Calculated properties

1. Si dangling bond (backed by three C) with added OH near the interface of Al2O3 on 4H-SiC(0001), 0.9 Å into the 4H-SiC from interface 1, the Si face, (0001), of 4H-SiC against Al2O3: HSE06 hybrid DFT (remark: one site in one model; shallow levels aren't counted; a lower structure may be missing; the passivant also bonds to other atoms; its depth differs with its charge) most stable charge state from the VBM to the CBM of 4H-SiC 0.00 e